## sodium hexachlorohafnate (R-3), for T = 300 K
r2SCAN+rVV10 results
a-axis lattice thermal conductivity: 1.4 W m⁻¹ K⁻¹
phonon thermal conductivity along b: 1.4 W m⁻¹ K⁻¹
κL along c: 0.48 W m⁻¹ K⁻¹

## WAg2Se4 (I-42m)
r2SCAN+rVV10 and r2SCAN results
remark: signs depend on the cell's orientation
piezoelectric coefficient d14: -4.4 pC/N
piezoelectric coefficient d36: -0.3 pC/N

## Cs2Al2O9As2 (P-1)
DFT-r2SCAN results
Cs a-axis RMS displacement at 298 K: 0.143 angstrom
rms displacement of Cs along the b axis at 298 K: 0.157 angstrom
rms vibrational amplitude of cesium in the c direction at 298 K: 0.156 angstrom
Al a-axis RMS displacement at 298 K: 0.094 angstrom
rms displacement of Al along the b axis at 298 K: 0.089 angstrom
rms vibrational amplitude of aluminum in the c direction at 298 K: 0.114 angstrom

## ZrCs2Se3 (Cmcm)
r2SCAN+rVV10 results
one-dimensional r.m.s. amplitude of vibration of cesium atoms at 0 K: 0.053 angstrom
one-dimensional r.m.s. amplitude of vibration of zirconium atoms at 0 K: 0.040 angstrom
one-dimensional r.m.s. amplitude of vibration of selenium atoms at 0 K: 0.053 angstrom